Calculated properties

(101) face of alpha-cristobalite SiO2 carrying 4.9 hydroxyls per square nanometre as single silanols, C atom (in a molecule with no bond to the surface; bonded to 2 H, C and P) of intact adsorbed BuPO3H2, coverage 0.61 × 10¹⁴ cm⁻² by HSE06 ΔSCF on r2SCAN+rVV10 geometries (remark: not checked against measurements) → core-level C 1s binding-energy shift (relative to C bonded to 2 H, C and P in gaseous BuPO3H2) -0.09 eV
(2×2)-O/Ru(0001) (0.25 ML, hcp hollow), C atom (in C10H9Ru; bonded to H, 2 C and Ru; one of 8 alike) of the adsorbed product of the step RuCp2 → C10H9Ru* + H* (RuCp2 dissociates at a C-H bond of a ring), coverage 0.99 × 10¹⁴ cm⁻² by RPBE ΔSCF on r2SCAN+rVV10 geometries (remark: not checked against measurements; the product may have lower forms; the hole is probably overscreened in this small cell; a charge-transfer final state, so the main line may lie higher) → vacuum-referenced C 1s binding-energy shift (work function of the adsorbate-free surface added) vs. C bonded to H, 2 C and Ru in gas-phase bis(cyclopentadienyl)ruthenium -0.21 eV